Crystal	System	Method	Remark	Initial-state S 2p BE shift vs. the perfect crystal (avg. of 3 atoms, 2.8 Å from defect center) [eV]	Initial-state Zn 2p BE shift vs. the perfect crystal (avg. of 3 atoms, 3.4 Å from defect center) [eV]	Initial-state Zn 2p BE shift vs. the perfect crystal (avg. of 6 atoms, 3.9 Å from defect center) [eV]	Initial-state Zn 2p BE shift vs. the perfect crystal (avg. of 3 atoms, 4.7 Å from defect center) [eV]	Initial-state S 2p core-level shift ΔE_B with respect to the perfect crystal for the atom at 4.8 Å from the defect centre [eV]
zinc-blende SZn	(V_Zn + V_S) complex, q = 0	r2SCAN	such values missed their lab check, which had only other elements	-0.97	0.72	-0.27	-0.40	0.37